Calculated properties

compound  symmetry  system  functional  remark  result
HfO2(001) (monoclinic, hydroxylated, 7.6 bridging OH/nm²)  -  band of the antisymmetric Hf-O stretch of OH bonded to two Hf (mixed with the symmetric Hf-O stretch of OH bonded to two Hf; bend of OH bonded to two Hf; 4 modes per cell), 1.1 nm² cell  r2SCAN+rVV10  such values missed their lab check in r2SCAN+rVV10; less sure, as it couples to atoms that were held  ω_harm (intensity-weighted mean) 520 cm-1
short-circuited metal-insulator-metal stack (metal: Pt(111), insulator: wurtzite Al0.67Sc0.33N(0001))  -  8 cation planes thick, ordered alloy with zigzag chains of the rarer cation, fcc Pt strained to fit the film, single domain, with 1/3 F added for each outermost cation at its top interface, polarized away from the top interface  spin-polarized r2SCAN+rVV10 on geometries relaxed without spin  not checked against measurements; an interface reacted; includes any change in the interface's reconstruction  energy change from the stoichiometric interface (relative to F2 at 0 K, uncorrected) -2.46 eV per F added
c-C5H5(a) → c-[CCHCHCHCH](a) + H(a) on Ni2Al3(10-11) (Al-terminated)  -  -  rev-vdW-DF2  this method missed its lab check; a much lower path may exist  E_a from the adsorbed reactant 1.57 eV
HfO2 + 6.25 at.% Gd (cation basis), orthorhombic Pbca, antipolar, with 1.56% of O sites empty to balance the dopant charge  -  clamped to the polar phase's (001) plane at -2% biaxial strain, in its own lowest orientation, one quasi-random Hf30Gd2O63 cell  LDA  not checked against measurements  energy relative to the polar orthorhombic Pca2_1 film -39.3 meV per formula unit
B3-type GaN with cation-site occupancies of 8.33% Li and 16.7% Ti  -  stress-free, one quasi-random Ga36Ti8Li4N48 cell  HSE06 on r2SCAN+rVV10 geometries  not checked against measurements  ΔE_v relative to wurtzite (anion alignment) 0.40 eV; conduction band minimum relative to that of the wurtzite phase, anion-aligned -0.23 eV
wurtzite GaN  P6_3mc  Sc incorporated on the Ga sublattice complexed with a native N interstitial (Sc_Ga–N_i), net spin 1 μB at charge 0 and 0 μB at charge -1  r2SCAN  such values missed their lab check  PL band width W(0 K) for hole capture by the -1 state 0.39 eV
gaseous BMe3(NH3)  -  name: amminetrimethylboron  binary-encounter-Bethe (BEB) theory on G0W0 levels//ωB97X-D3(BJ)  not checked against measurements  total ionization cross section at an incident electron energy of 70 eV 16.0 Å²; total ionization cross section at an incident electron energy of 100 eV 15.4 Å²; total ionization cross section at an incident electron energy of 200 eV 12.0 Å²; total ionization cross section at an incident electron energy of 500 eV 6.90 Å²; total ionization cross section at an incident electron energy of 1000 eV 4.16 Å²
clean c-TaN(100) with a distorted structure  -  surface N atom (bonded to 4 Ta, and to Zn of the adsorbate; 0.2 Å above the adsorbate-free surface's top heavy atom) beside intact adsorbed ZnEt2, coverage 0.65 per nm²  r2SCAN+rVV10  the thin slab distorts; the surface is metastable, as it has a lower form  minimum N–Ta bond length 2.13 Å; longest N–Ta bond 2.28 Å; d(N–Zn_ads) 2.07 Å